First-principles data

## LaZnAs2 [P4/nmm], (100) surface, 6.1 Å film
r2SCAN results
surface energy: 0.74 J/m2

## IrPt (100) [P4/nmm, tetragonal], 5.5 Å thick
PBEsol results
surface energy: 2.54 J/m2

## ordered AlP0.25As0.25Sb0.5 (11-20) [P3m1, trigonal], 6.2 Å thick
PBEsol results
surface energy: 0.62 J/m2

## Ti2Ni2Sn (100) [P42/mnm, tetragonal], 10.1 Å thick
HSE06 results
remark: doubtful: it includes the strain energy of another functional's geometry
surface energy: 2.08 J/m2

## CaIrGaAl (11-20) [R3m, rhombohedral], 8.5 Å thick
MACE-MPA-0 (machine-learned potential) results
surface energy: 0.98 J/m2

## Sc2NiIn (110) [P4/mmm, tetragonal], 4.5 Å thick
r2SCAN results
surface energy: 1.14 J/m2

## Ta3Ru4Al (11-20) [R-3m, rhombohedral], 10.9 Å thick
optB88-vdW results
remark: doubtful: it includes the strain energy of another functional's geometry
surface energy: 2.35 J/m2

## CaIrNiP2 (100) [I-4m2, tetragonal], 5.9 Å thick
LDA results
remark: doubtful: it includes the strain energy of another functional's geometry
surface energy: 1.32 J/m2

## Sc4FeTe [C2/c], (010) surface, 12.1 Å film
HISS results
remark: doubtful: it includes the strain energy of another functional's geometry
surface energy: 0.69 J/m2

## Sc2S3 (010) [C2/c, monoclinic], 10.8 Å thick
N12 results
remark: doubtful: it includes the strain energy of another functional's geometry
surface energy: 0.35 J/m2

## Fe5Co2Pt2Ni (110) [P4mm, tetragonal], 7.6 Å thick
r2SCAN results
surface energy: 2.32 J/m2

## SrHOI (110) [Pnma, orthorhombic], 9.2 Å thick
r2SCAN+rVV10 results
remark: doubtful: it includes the strain energy of another functional's geometry
surface energy: 0.53 J/m2